| Compound | Space group | Functional | VRH shear modulus G [GPa] | Young's modulus (Voigt–Reuss–Hill average) [GPa] | Poisson's ratio ν_H in the Hill approximation | Longitudinal acoustic velocity (polycrystalline average) [km s⁻¹] | Transverse elastic wave velocity in the polycrystal [km s⁻¹] | θ_D from elastic constants [K] |
|---|---|---|---|---|---|---|---|---|
| Mg6S5Se | #12 | SevenNet-0+D3(BJ) (machine-learned potential) | 39.68 | 101.3 | 0.276 | 6.501 | 3.616 | 461.3 |